| Formula | Case | Functional | Remark | Result |
|---|---|---|---|---|
| near-interface oxygen interstitial in a-HfO2/ML-WSe2 | 6.8 Å into the amorphous HfO2 from interface 2, bonded to 3 Hf at charge 0, bonded to 3 Hf at charge -2 | HSE06+D3(BJ) | one site in one model; one charge is only metastable; the defect moves or rebonds away from this site; its depth differs with its charge; this method missed its lab check | E_t − E_V (0/-2, ML WSe2) -0.80 eV; ε(0/-2) below the CBM of monolayer WSe2 2.55 eV; Fermi level above the amorphous HfO2 VBM at which charge states 0 and -2 have equal formation energy 1.54 eV; energy from the 0/-2 transition level up to the amorphous HfO2 CBM 4.01 eV |
| H-decorated V_N near the interface of h-BN on 1L WSe2 | 1.9 Å into the h-BN from interface 1 | TASK | one site in one model; a metastable level in HSE06; includes a wider rearrangement of the stack; its depth differs with its charge; the same calculation in HSE06 missed its lab check | E_t − E_V (+2/+1, ML WSe2) 0.14 eV |